Computed values

Within r²SCAN, Y2ScPt6Pd3 (C2/m) (+0.75% biaxial strain in the (010) plane) is found to have a longest distance from Y to its first shell of neighbours of 2.921 Å and a strain normal to the (010) plane of -0.597 %.
Within r²SCAN, Pb<sub>2</sub>Y (Cmcm, orthorhombic) (+0.75% biaxial strain in the (100) plane) is found to have a longest distance from Y to its first shell of neighbours of 4.001 Å.